Hf2ZrSSe5 in P3m1, +1% strain applied along the [0001] axis by rVV10 → V/N 25.6 Å³ per atom